DFT results

## monoclinic HfO$_{2}$ (space group P2$_{1}$/c, no. 14), $\mathrm{Mg_{Hf}}$-$\mathrm{W_{Hf}}$ pair, charge +1, spin 1/2, about C1 symmetry, nucleus: Hf with 7 O at 2.03 to 2.21 Å, 2.17 Å from the atom with the most spin
HSE06 hybrid DFT results
remark: this charge is never the stable one; the isotropic part lacks core polarization
A$_{iso}$(¹⁷⁷Hf): -18.7 MHz
¹⁷⁷Hf dipolar HFC A$_{dip}$ (A∥ = A$_{iso}$ + 2A_dip): -0.87 MHz

## HfZrO$_{4}$ (space group Pc, no. 7), $\mathrm{La_{Zr}}$-$\mathrm{Ti_{Hf}}$ pair, polar orthorhombic phase, Hf and Zr in alternate (001) planes, charge -2, spin 1/2, about C1 symmetry, nucleus: Hf with 7 O at 2.04 to 2.23 Å, 3.49 Å from the atom with the most spin
HSE06 hybrid DFT results
remark: hardly checked against measurements for such a metal; the isotropic part lacks core polarization
A$_{iso}$(¹⁷⁷Hf): 5.04 MHz
¹⁷⁷Hf dipolar HFC A$_{dip}$ (A∥ = A$_{iso}$ + 2A_dip): 0.17 MHz

## zircon-type HfSiO$_{4}$, $\mathrm{Al_{Si}}$-$\mathrm{F_{O}}$ pair, charge +1, spin 1/2, about C1 symmetry, nucleus: Hf with 8 O at 2.05 to 2.29 Å, 2.2 Å from the atom with the most spin
PBEsol on HSE06 geometries results
remark: the isotropic part lacks core polarization
A$_{iso}$(¹⁷⁷Hf): -9.02 MHz
¹⁷⁷Hf dipolar HFC A$_{dip}$ (A∥ = A$_{iso}$ + 2A_dip): -0.36 MHz